DFT results

Formula & Space group & Case & Theory & Remark & Work function [eV] \\
\hline
intermetallic Cu₃Al₄ (112̄0) & R3̄m, rhombohedral & 7.0-Å-thick slab & TASK & - & 4.30 \\
PdNiSn & P21/m & (001) surface, 12.4 Å film & SG4 & - & 4.31 \\
intermetallic Au₂Cu₃Al₂ (001) & C2/m, monoclinic & 12.6-Å-thick slab & r2SCAN+SOC & - & 4.36 \\
ScRh2Si2 & I4/mmm & (100) surface, 5.9 Å film & hybrid DFT (HSE06) & - & 4.47 \\
Zr2ZnAl & - & (010) film, about 8 Å thick (on the ordered crystal's own axes) & DFT (PBEsol) & - & 3.41 \\
CaZnP & C2/m & (110) surface, 11.2 Å film & DFT (r2SCAN) & - & 3.80 \\
intermetallic RuFe₂Al₃ (110) & P4/mmm, tetragonal & 4.1-Å-thick slab & hybrid DFT (HSE06) & - & 4.71 \\
intermetallic Pt₂CuIn (100) & I4/mmm, tetragonal & 8.1-Å-thick slab & HSE12s & doubtful: the k-mesh, or the interpolation on it, may be too coarse & 4.64 \\
zirconium nitride (Zr₄N) & Cmce, orthorhombic & (110) surface plane, 8.4-Å-thick slab & hybrid DFT (HSE06) & - & 2.93 \\
intermetallic CoNiCu₂ (112̄0) & R3m, rhombohedral & 6.2-Å-thick slab & hybrid DFT (HSE06) & - & 4.21 \\
Nb6VPt & I4/mmm & (100) surface, 11.4 Å film & DFT (PBEsol) & - & 4.48 \\
ordered W₀.₅Mo₀.₅Al (110) & P4mm, tetragonal & 9.1-Å-thick slab & r2SCAN+rVV10 & - & 4.57 \\
intermetallic Ag₃GaAl₂ (010) & Pmmn, orthorhombic & 4.4-Å-thick slab & DFT-LDA & doubtful & 4.58 \\
intermetallic PtCuAl₄ (001) & C2/m, monoclinic & 7.0-Å-thick slab & DFT (PBEsol) & - & 4.53 \\
ordered CdSe₀.₅Te₀.₅ (100) & P4/nmm, tetragonal & 6.2-Å-thick slab & PBEsol+D3(BJ) & - & 4.94 \\
WP2 & C2/m & (010) surface, 7.9 Å film & SOGGA & - & 4.85 \\
LaGeI & P3̄m1, trigonal & free-standing 2D crystal, 1 ML & HSE06+D3(BJ) & doubtful & 4.18 \\
titanium selenide (Ti₅Se₄) & I4/m, tetragonal & (001) surface plane, 6.9-Å-thick slab & DFT (r2SCAN) & - & 3.79 \\
Au2SnBi & Pmmn & (100) surface, 11.0 Å film & vdW-DF3-opt1 & - & 4.54 \\
intermetallic BaIn₃Bi (100) & I4mm, tetragonal & 4.9-Å-thick slab & DFT (r2SCAN) & doubtful: the cells may differ in a second way, such as a distortion that only some of them made, so their differences needn't come from the stated change & 3.44 \\
Ti4Rh5Al & P4/mmm & (110) surface, 6.2 Å film & BEEF-vdW & - & 4.45 \\
intermetallic RhNi₃ & - & thin film exposing the (100) face, t_film ≈ 8 Å, surface ∥ parent {0001}_hex, Fe replacing the outermost Ni & hybrid DFT (HSE06) & - & 5.02 \\
intermetallic Mg₃Ir₂PdIn₃ & - & thin film exposing the (101̄0) face, thickness ≈ 13 Å, indices referred to the ordered cell & SOGGA & - & 4.13 \\
niobium ruthenium boride (Nb₂Ru₆B) & Fm3̄m, cubic & (111) surface plane, 13.6-Å-thick slab & DFT (PBEsol) & - & 5.14 \\
magnesium indium arsenide (MgIn₂As₂) & - & thin film exposing the (101̄0) face, ~10 Å thick, indexed on the ordered crystal's axes, outermost In replaced by Ga & DFT (r2SCAN) & - & 5.30 \\
Zr2Pt2Ga & C2/c & (010) surface, 5.6 Å film & vdW-DF2 & - & 4.16 \\
intermetallic IrCo₃Ni₂ (112̄0) & P3m1, trigonal & 5.1-Å-thick slab & HISS & - & 4.35 \\
intermetallic YNi₂Zn₄ & - & thin film exposing the (100) face, thickness ≈ 10 Å, indices referred to the ordered cell & hybrid DFT (HSE06) & - & 3.96 \\
ordered InTe₀.₂₅Se₀.₃₇₅S₀.₃₇₅ & - & As_{Se} (site 3 of 3) in a sheet, 1 of 6 replaced & DFT (PBEsol) & doubtful & 5.45 \\
intermetallic LaAuCuGa₂ (110) & P4/nmm, tetragonal & 4.3-Å-thick slab & DFT (PBEsol) & - & 4.02 \\
intermetallic Ba₂ZnIn & - & thin film exposing the (110) face, ca. 14 Å thick, outermost barium exchanged for yttrium & DFT (PBEsol) & - & 3.53 \\
intermetallic IrPt & - & thin film exposing the (001) face, ca. 8 Å thick, outermost iridium exchanged for rhodium & TM & - & 5.35 \\